Calculated properties

Cd₈S₆SeTe in R3m, +2% uniaxial strain along [0001], other dimensions held | PET-OMAD-S (machine-learned potential) (remark: without LO-TO splitting) | maximum zone-center phonon frequency (no LO-TO splitting) 282 cm⁻¹
CaAgI5Br in P1 | HSE06 hybrid DFT (remark: without LO-TO splitting) | maximum zone-center phonon frequency (no LO-TO splitting) 194 cm⁻¹
Sr₂PtAl in R3m | HSE06 hybrid DFT (remark: without LO-TO splitting) | maximum zone-center phonon frequency (no LO-TO splitting) 289 cm⁻¹
MgCa₂F₆ in P3̄1m | PET-MAD-S 1.6+D3(BJ) (machine-learned potential) (remark: without LO-TO splitting) | maximum zone-center phonon frequency (no LO-TO splitting) 450 cm⁻¹
Ru₅Ge in P2/m, +2% uniaxial strain along [010] | r2SCAN meta-GGA (remark: without LO-TO splitting) | maximum zone-center phonon frequency (no LO-TO splitting) 245 cm⁻¹
Ga₂Al₂PSb₂As in C2 | HSE06 hybrid DFT (remark: without LO-TO splitting) | maximum zone-center phonon frequency (no LO-TO splitting) 407 cm⁻¹
Pd₅Sn in C2/m | HSE06 hybrid DFT (remark: without LO-TO splitting) | maximum zone-center phonon frequency (no LO-TO splitting) 213 cm⁻¹
GeSb2S2Te2 in R3m, +3.6% shear strain between [11-20] and [0001] | r2SCAN+rVV10 (remark: without LO-TO splitting) | maximum zone-center phonon frequency (no LO-TO splitting) 249 cm⁻¹